DFT results

compound  symmetry  theory  magnetization M [μ_B/atom]
Ni2Co3Ce  P6/mmm, no. 191  r2SCAN  0.7
CoZr2Sb2  Pn-3m, no. 224  r2SCAN  0.0
S4Br8B2  C2, no. 5  r²SCAN+D4  0.0
MnCoF4  Cmmm, no. 65  r²SCAN+U  0.3
MoNaSe2  P-1, no. 2  r2SCAN  0.0
Co2SiP  Pmn21, no. 31  r2SCAN  0.0
KReCl4  P4/mmm  r2SCAN  0.0
AuK  Cmcm, no. 63  PBE  0.0